Simulation summary

bare Cu(111) versus amorphous SiO2 with 4.1 OH per nm², initial uptake of tetrakis(dimethylamido)hafnium after the inhibitor pivalic acid (100 Pa; a layer with a one-molecule gap in each cell wherever it stays), precursor at 10 Pa by transition-state theory on optB88-vdW//r2SCAN+rVV10 (no better than guessing on published processes) (remark: r2SCAN+rVV10 missed its lab check on sticking probabilities; first steps on ideal surfaces, not a film's selectivity; one patch of a glass that a learned potential made; the slab has a lower form; this approach missed its lab check on selectivity; uptake on Cu(111) is rough; uptake on SiO2 is rough) -> orders of magnitude by which uptake on Cu(111) is faster than on SiO2 at 250 °C -5.6